H3PO4 attack on Si(OH)3-OH in water with cleavage of the Si-O bond, 1 explicit waters beyond the reactants, c(etchant) = 1 mol/L, associative by ωB97M-V/C-PCM//B3LYP-D4 (remark: this method missed its lab check) => ΔG of the reactant complex vs. separated reactants (25 °C) 4.0 kJ/mol, relative Gibbs energy of intermediate 1 (adduct, 25 °C, separated reactants = 0) 54.6 kJ/mol, free energy of the hydrogen-transfer transition state TS2 with respect to the isolated reactants at 25 °C 55.6 kJ/mol, Gibbs free energy change from the separated reactants to the second intermediate, an adduct, at 25 °C 30.2 kJ/mol, Gibbs energy ΔG of the Si–O bond-breaking transition state TS3 at 25 °C referenced to infinitely separated reactants 32.2 kJ/mol, free energy of the product complex with respect to the isolated reactants at 25 °C 11.1 kJ/mol
titanium silicate model compound SiF3-OTi(OH)3 undergoing Si–O cleavage by HF2⁻ in aqueous medium, 3 extra explicit H2O, [etchant] = 1 M, associative pathway by ωB97M-V/C-PCM//B3LYP-D4 (remark: this method missed its lab check; includes the metal's uptake of water; the metal may hold too few waters; forms with a further bridge, which can be much lower, were left out) => ΔG of the reactant complex vs. separated reactants (25 °C) -4.6 kJ/mol, ΔG_TS1 referenced to the separate reactants (Si–F bond making and H transfer, T = 25 °C) 19.7 kJ/mol, relative Gibbs energy of intermediate 1 (adduct, 25 °C, separated reactants = 0) -33.7 kJ/mol, ΔG_TS2 relative to the free reactants (Si-F bond forming, T = 25 °C) -1.2 kJ/mol, Gibbs free energy change from the separated reactants to the second intermediate, an adduct, at 25 °C -55.7 kJ/mol, ΔG‡ of TS3 (step with 3 H transfers) with respect to the separated reactants at 25 °C 14.9 kJ/mol